DFT results

- Rb2ScInBr6 (space group No. 148): r2SCAN atomic volume 36.7 Å³/atom
- Pd5In (space group No. 187): r2SCAN atomic volume 16.0 Å³/atom